Calculations on AsPdSb [Pmn2<sub>1</sub>] (-0.8% (001) biaxial strain) with r2SCAN yield a unit cell dimension a of 3.919 angstrom, a unit cell dimension b of 5.080 angstrom, a length of lattice vector c of 6.356 angstrom, a crystallographic density D<sub>x</sub> of 7.955 g/cm3, a mean NN distance of 2.554 angstrom and a minimum distance from Pd to its nearest neighbors of 2.512 angstrom.
With PBEsol, we obtain for NiGaO3 [P63/mmc] a mean atomic volume of 10 Å3/atom.
Calculations on PSr [P-6m2] with HSE06 yield a computed E<sub>g</sub>^dir of 1.754 eV.
With PET-MAD-S 1.6 (machine-learned potential), we obtain for BaSrAuGe [R3m] a mean atomic volume of 38 Å3/atom.
With PBEsol, we obtain for AlCdTi<sub>6</sub>Zn<sub>4</sub> [C2/m] a mean atomic volume of 15 Å3/atom.
With r2SCAN, we obtain for GaIn<sub>3</sub>Sc<sub>4</sub>Sr<sub>4</sub> [I4mm] a mean atomic volume of 31 Å3/atom.
Calculations on Zr3TiV2C6 [P3m1] (on the lattice of Ta3TiV2C6) with vdW-DF-C09 yield a near-Fermi-level density of states (DOS, window half-width ≈ 0.4 eV) of 0.328 states/eV per atom.
With PET-OMat-S (machine-learned potential), we obtain for AgH<sub>6</sub>LiNaRh [P3m1] a G<sub>H</sub> of 14.15 GPa, an isotropic Young's modulus in the Voigt–Reuss–Hill (VRH) scheme of 34.09 GPa, a highest Γ-point phonon frequency of the simulation cell of 1866 cm⁻¹ and a VRH Poisson's ratio of 0.205.
With HSE06, we obtain for GaIn<sub>2</sub>SeTe<sub>2</sub> [P-3m1] (+3% (11-20) biaxial strain) (remark: doubtful) a near-Fermi-level density of states (DOS, window half-width ≈ 0.2 eV) of 0.412 states/eV per atom.
Calculations on Ag<sub>2</sub>BaS<sub>2</sub>Se<sub>2</sub>Sn [C2] (-1% (001) biaxial strain) with PBEsol yield a lowest ω<sub>opt</sub>(Γ) (< 0 if imaginary) of 34.65 cm⁻¹.
Calculations on CuHfPdPt [I-4m2] (+2.4% (001) biaxial strain) with HSE06 (remark: without LO-TO splitting) yield a highest optical phonon frequency at Γ of 170 cm⁻¹.
With PBEsol, we obtain for AlLuO<sub>6</sub>Y<sub>2</sub> [R-3] a G<sub>H</sub> of 74.70 GPa, an isotropic Young's modulus in the Voigt–Reuss–Hill (VRH) scheme of 191.1 GPa, an elastic constant C<sub>11</sub> of 326.4 GPa, an elastic constant C<sub>12</sub> of 127.9 GPa and an elastic constant C<sub>13</sub> of 54.19 GPa.
With PET-OMat-S (machine-learned potential), we obtain for Ga<sub>3</sub>InPSb<sub>3</sub> [Pmm2] a heat of formation of -0.1 eV atom⁻¹.
Calculations on Cl<sub>6</sub>K<sub>2</sub>RbSc [R-3] (uniaxial ε_[11-20] = +1.5%, ε<sub>⊥</sub> = 0) with r²SCAN+D3(BJ) yield an ε<sub>s</sub> of 6.
With vdW-DF3-opt1, we obtain for B1 AlN (+0.5% (001) biaxial strain) a ΔE vs. the undeformed cell of 0.605 meV atom⁻¹ and an average in-plane stress (tensile positive) of 2.385 GPa.
Calculations on MnGa [Pm-3m] with r2SCAN yield a mean atomic volume of 14 Å3/atom.